DFT results

crystal & space group & theory & remark & energy relative to the composition-weighted average of Zn$_2$SnSiO$_6$ and Mg$_2$SnSiO$_6$ in their R3 forms [meV/atom] \\
\hline
MgZnSnSiO6 & R3 & DFT (LDA) & doubtful: it includes the strain energy of another functional's geometry & -4.753 \\